When ZnAl2As2Te (No. 29) is calculated with HSE06 hybrid DFT, the HSE06 hole complexity factor is 0.8, the smallest eigenvalue of the HSE06 hole effective mass tensor is 0.48 m₀, the HSE06 hole effective mass along the heaviest direction is 1.04 m₀, the minimum vertical separation between the two highest valence bands near the VBM (HSE06) is 0.06 eV, the assured hole Fermi surface complexity factor (HSE06) is 0.8 and the assured m*_DOS,h (HSE06) is 0.53 m₀.
We ran r2SCAN meta-GGA on Ba23SrBi15O60(NO4) (R3m) and found that its calculated density is 6.53 g/cc, its E_hull (compound itself excluded from the hull) is 119 meV atom⁻¹ and its cohesive energy of the solid is 4.48 eV atom⁻¹.
When the (10-12) surface of Sc2InN (P63/mmc) is calculated with DFT (PBEsol), the surface energy is 1.47 J m⁻².
We ran DFT (PBEsol) on TlLaO(CO3) (No. 187) and found that its E_f is -2.07 eV atom⁻¹.
When the (0001) surface of Co12Ni12IrAu8 (P-3) is calculated with RPBE, the DFT-RPBE adsorption energy E_ads of C is 2.44 eV.
When Be4Sb5I (No. 82) is calculated with r2SCAN+rVV10, the rigidity modulus is 34 GPa and the Young's modulus is 83 GPa.
We ran r2SCAN+rVV10 on K3Zn6N5 (P63/mmc) and found that its calculated density is 2.96 g/cc, its E_hull (compound itself excluded from the hull) is 342 meV atom⁻¹ and its cohesive energy of the solid is 2.48 eV atom⁻¹.
When 3C-carborundum (110) is calculated with r2SCAN+rVV10, the ionization potential (IP) is 5.70 eV. Experimentally, SiC (cubic, F-43m) has an ionisation energy of 7 eV (photoemission threshold).
We ran r2SCAN meta-GGA on the Pt-Ag-Au compound Pt2AgAu3 (No. 38) and found that its E_f is 0.00 eV atom⁻¹.
When BaSn2As2 (barium tin arsenide) (No. 166) is calculated with HSE06 hybrid DFT, the free-standing single-layer band gap calculated with the HSE06 hybrid functional is 1.25 eV.
When SrIrO3 (Pnma) is calculated with r2SCAN meta-GGA, the calculated density is 7.99 g/cc, the E_hull (compound itself excluded from the hull) is 53 meV atom⁻¹, the cohesive energy of the solid is 5.28 eV atom⁻¹ and the DOS(E_F) is 0.38 per eV per atom.
When HfTe3O8 (No. 206) (carriers: electrons) is calculated with HSE06 hybrid DFT, the minimum vertical separation between the two lowest conduction bands near the CBM (HSE06, up to 5 eV) is 0.10 eV.
When IrOs2O6 (Pbcn) is calculated with r2SCAN meta-GGA, the E_f is -0.94 eV atom⁻¹.
We ran r2SCAN meta-GGA on Ti3Ta5Ir8Cu3Si8 (No. 38) and found that its atomic volume is 15.6 Å^3/atom.
When Ba3SiO4(O2) (No. 15) is calculated with r2SCAN meta-GGA, the rigidity modulus is 24 GPa and the Young's modulus is 64 GPa.
We ran r2SCAN+U+rVV10 on NiMo2O7 (nickel molybdenum oxide) (No. 13) and found that its atomic volume is 11.1 Å^3/atom.